DFT results

PBE0-D3(BJ)//ωB97X-D3(BJ) run on F atom loss from gaseous TiF₃(NH₃) to form TiF₂(NH₃) (remark: not checked against measurements) finished: bond dissociation energy D_0 = 5.96 eV